crystal  space group  case  method  remark  result
monoclinic HfO2  P21/c  F on O's site next to Ti on Hf's site, on the O site with 3 Hf neighbours at a mean 2.08 Å, net spin 0 μB at charge +1 and 1 μB at charge 0, in a metastable form at charge 0  DD-r2SCAN  the host also self-traps holes; such values missed their lab check  vertical optical emission energy, defect to valence band, charge 0 before capture 2.54 eV; vertical optical ionization energy, hole to the valence band, initial charge state +1 4.82 eV
4H-CSi  P63mc, no. 186  complex of a carbon-on-silicon antisite and a silicon monovacancy, at the h site of Si and the k site of Si, spin moment 3 μB in charge state -1 and 2 μB in charge state -2  r2SCAN  the spin is unsure; such energies were too low in their lab check  vertical optical emission energy, conduction band to defect, charge -1 before capture 0.33 eV; optical ionization energy (vertical) for electron detrapping from charge -2 0.88 eV; vertical optical emission energy, defect to valence band, charge -2 before capture 1.73 eV; vertical optical ionization energy, hole to the valence band, initial charge state -1 2.27 eV